Calculated properties

compound & space group & system & method & on-site force constant of As (softest direction) [eV/Å²] & on-site force constant of As (intermediate direction) [eV/Å²] & on-site force constant of As (stiffest direction) [eV/Å²] \\
\hline
wurtzite InN & P63mc & As on N's site, neutral & DFT (r2SCAN) & 14.4 & 14.5 & 14.5 \\
β-trisilicon tetranitride & - & As atom occupying a Si lattice site, q = -3, As displaced from the lattice site on relaxation, similar to a vacancy–interstitial complex & DFT (r2SCAN) & 7.9 & 15.1 & 24.3 \\